Simulation summary

Measurements on PbTiO3 (P4mm) find a = 3.902, c = 4.147 Å (tetragonal). With DFT-PBEsol, we obtain for tetragonal perovskite PbTiO<sub>3</sub> (remark: doubtful) a lattice constant c of 4.246 Å.
Calculations on Nb<sub>2</sub>FeRuSb<sub>2</sub> (P-4m2, tetragonal) with DFT (LDA) yield a volume of 17.8 Å³/atom.